DFT results

compound; symmetry; case; measured; theory; remark; result
marcasite-type PtBi2; -; (100) face, 11.2 Å film; -; HISS+SOC; -; average DOS within approximately ±0.2 eV of the Fermi level 0.377 states/eV per atom
PtNb2S6; -; neutral S vacancy (site 1 of 3) in a sheet, 27-atom cell; -; HSE03; doubtful; electron work function 5.52 eV
HfSn2S3Se3; R3, No. 146; atomically thin sheet, 1 layer; -; HSE06+D3; -; theoretical min. direct gap 1.762 eV
Ba3Mn3Zn3Se8S; C2/m, No. 12; close pair; -; DFT (LDA); not the ground state; "M_tot per cell 30 Bohr magnetons; largest local magnetic moment (spin contribution) 4.565 Bohr magnetons"
Sn2SO3; R-3m, No. 166; -; -; DFT-PBEsol; -; volume per atom 16.5 A^3/atom
Ag2CuAl; P4mm, No. 99; (110) face, 4.3 Å film; -; DFT-r2SCAN; -; average DOS within approximately ±0.2 eV of the Fermi level 0.509 states/eV per atom
Ti4AlC2S; P-6m2; (11-20) surface, 4.7 Å film; -; DFT-r2SCAN; -; theoretical VBM–CBM gap 0.00 eV
Hf4ZnN3; P63/mmc, No. 194; F-for-N substitution (site 2 of 2), 1 in 18; -; PET-MAD-S 1.6 (machine-learned potential); -; substitution energy E_sub 1.23 eV
Ti3W4; Fmm2, No. 42; -; -; EAM (force field); -; minimum optical phonon frequency ω_min at the Γ point (imaginary modes negative) 25.02 cm-1
Ca3PdIn3Ge2; P-62m, No. 189; (10-10) face, 18.9 Å film; -; DFT-r2SCAN; -; surface energy σ 0.95 J m⁻²
Ti3MoGa2; Cmmm, No. 65; (100) face, 8.5 Å film; -; DFT-PBEsol; -; average DOS within approximately ±0.2 eV of the Fermi level 1.031 states/eV per atom
InAl2GaP3Sb; Pm, No. 6; -; -; DFT-HSE06; -; formation energy from the elements -0.41 eV/atom
MgHf5N6; C2/m, No. 12; -; -; BEEF-vdW; -; theoretical VBM–CBM gap 0.00 eV
Ta2NbVN4; Pmm2, No. 25; neutral Nb vacancy, 32-atom cell, from the pure elements; -; DFT-r2SCAN; -; E_form 4.21 eV
UGeO4; I41/a, No. 88; (001) face, 11.0 Å film; -; DFT-r2SCAN; -; theoretical VBM–CBM gap 0.51 eV
TiMoGe4; Pmn21; -; -; DFT-r2SCAN; -; "mass density 7.416 g/cc; nearest-neighbor distance averaged over all atoms 2.603 Å; unit cell dimension a 3.444 Å; lattice parameter b 6.454 Å; lattice parameter c 8.752 Å; mean interatomic distance between titanium and its 9 nearest neighbouring atoms 2.721 Å"
InAl5N4As2; R3, No. 146; neutral As vacancy (next to 3 Al and 1 In), 48-atom cell, from the pure elements; -; DFT-HSE06; doubtful: it includes the strain energy of another functional's geometry; E_form 2.39 eV
Ga3PAsSb; P3m1, No. 156; neutral As vacancy (site 2 of 2), 36-atom cell, from the pure elements; -; r²SCAN+D3(BJ)-ATM; doubtful; E_form 2.76 eV
CrRh2Te4; C2/m; -; -; PBEsol+DMFT; -; "long-time d-shell moment in the paramagnet (maximum over sites) 3.506 Bohr magnetons; maximum short-time (τ = 0) d-shell moment 3.720 Bohr magnetons"
stishovite (SiO2); P42/mnm; Re substituting for Si, 1 in 16; -; DFT (LDA); -; "M_tot per cell 1 Bohr magnetons; largest local magnetic moment (spin contribution) 0.408 Bohr magnetons"
Ti4Mo3; C2/m, No. 12; -; -; DFT-r2SCAN; -; "unit cell dimension a 7.722 Å; lattice parameter b 4.436 Å; lattice parameter c 7.052 Å; mass density 7.081 g/cc; nearest-neighbor distance averaged over all atoms 2.709 Å; mean interatomic distance between titanium and its 8 nearest neighbouring atoms 2.757 Å"
Ag2In; P-62m, No. 189; Cd-for-In substitution (site 1 of 2), 16.7% Cd; -; DFT-r2SCAN; doubtful: the k-mesh, or the interpolation on it, may be too coarse; average DOS within approximately ±0.4 eV of the Fermi level 0.222 states/eV per atom
chalcopyrite Ga0.5Al0.5As; -; (110) face, 10.0 Å film; -; DFT-HSE06; -; VBM depth below vacuum 5.59 eV
Ti3Ir2Si3; Cmcm, No. 63; -; -; optB88-vdW; -; average DOS within approximately ±0.4 eV of the Fermi level 0.671 states/eV per atom
ordered AlAs0.6Sb0.4; R3m, No. 160; (11-20) face, 4.1 Å film; -; DFT (LDA); doubtful: it includes the strain energy of another functional's geometry; surface energy σ 0.63 J m⁻²
RaAs2O6; P-31m; (10-11) surface, 7.0 Å film; -; HISS; -; theoretical VBM–CBM gap 5.98 eV
RhNiSi2; P4mm, No. 99; Pt-for-Ni substitution, 1 in 8; -; PBEsol+DMFT; -; "long-time d-shell moment in the paramagnet (maximum over sites) 0.045 Bohr magnetons; maximum short-time (τ = 0) d-shell moment 1.140 Bohr magnetons"
Ca2ZnCdAsP; Pm, No. 6; -; -; PBEsol+D3; doubtful: it includes the strain energy of another functional's geometry; excess enthalpy over a mechanical mixture of P2/m Ca2ZnCdP2 and P2/m Ca2ZnCdAs2 3.582 meV/atom
hexagonal InGaO3; P63/mmc; Mo substituting for In, 1 in 6; undoped InGaO3 (β-Ga2O3 type, C2/m): band gap 3.3 eV (approximate); DFT-HSE06; -; "theoretical largest energy gap near the Fermi level 1.871 eV; theoretical energy separation between the highest filled and lowest empty states 1.012 eV; M_tot per cell 3 Bohr magnetons; largest local magnetic moment (spin contribution) 2.580 Bohr magnetons"
CeIrGe3; I4mm; Al substituting for Ge (4-fold site), 1 in 15; -; DFT (LDA); doubtful: it includes the strain energy of another functional's geometry; substitution energy E_sub -0.36 eV
Sc6IrAg5; Immm; Mg substituting for Ag (site 1 of 3), 1 in 10; -; SG4; -; average DOS within approximately ±0.4 eV of the Fermi level 0.829 states/eV per atom
ordered Cd0.25Hg0.75Te; R3m, No. 160; Li-for-Hg substitution (site 2 of 3), 1 in 12; -; DFT (LDA); doubtful: it includes the strain energy of another functional's geometry; substitution energy E_sub -0.89 eV